Computed values

With TASK, we obtain for the point defect V_Mn× in UMnO₄ [Imma, No. 74] (24-atom supercell) a net spin moment of the cell of 13 μB and a largest spin moment on one atom of 4.128 μB. Calculations on a neutral Ag vacancy in Sr2Ag2NiO2Se2 [I4/mmm] (36-atom cell) with r2SCAN (remark: doubtful) yield a net spin moment of the cell of 7.013 μB and a largest spin moment on one atom of 1.491 μB. Calculations on the point defect In_Ti in SrTiSi₂O₇ [Cmcm, No. 63] (1 out of 4) with PBEsol yield a net spin moment of the cell of 1 μB and a largest spin moment on one atom of 0.820 μB. Calculations on the point defect Co_Al in AlPS₃Se [P1, No. 1] (1 out of 6) with PBEsol yield a net spin moment of the cell of 4 μB and a largest spin moment on one atom of 2.159 μB.